At the rev-vdW-DF2 level, the loss of one H atom from adsorbed SiH4 to the Ru(0001) surface, leaving SiH3* and H*, at a fluorine precoverage of 11.8 atoms per nm² (periodic surface cell of 1.02 square nanometres) (remark: not checked against measurements; an adsorbed state may be short-lived) shows a reaction energy at infinite separation of the adsorbed species of -0.01 eV.
At the r2SCAN+rVV10 level, the •Si≡Si3 defect near the Al2O3/Si(001) interface (0.9 Å into the Si from interface 1, the upper (001) face of Si against Al2O3, total charge 0, reaction: Si-H + NH3 → Si-NH2 + H2) (remark: one path at one site in one model; an end point may not be fully relaxed; the path dips below its start; not checked against measurements) shows an energy of reaction (final minus initial state) of -0.58 eV.
According to HSE06 on r2SCAN geometries, an In atom (neighbours O at 2.06, 2.13, 2.13, 2.14 and 2.19 Å; nearest metal In at 3.13 Å; 2.26 Å from the defect) at an O vacancy (charge +2; the missing O was bonded to 2 In and 1 Ga; nearest metals Ga at 2.1 Å, In at 2.2 Å, In at 2.3 Å, In at 3.2 Å and Zn at 3.3 Å) in amorphous mixed oxide of indium, gallium and zinc in the atomic proportions 3:1:1 (remark: such values missed their lab check, which had only other elements; a learned potential made the glass; includes a lasting rearrangement of the glass) has an indium-115 quadrupolar coupling C_Q of 318 MHz and an EFG asymmetry parameter η of 0.55.
At the r2SCAN with semicore states level, an O atom (bonded to 3 Ga at 1.86 to 1.90 Å) (the lower in coupling of 2 such) in amorphous Ga-Zn oxide (Ga:Zn = 2:1) (defect-free, quenched sample 6) (remark: such values missed their lab check; a learned potential made the glass) shows a ¹⁷O quadrupolar coupling constant C_Q of 5.36 MHz.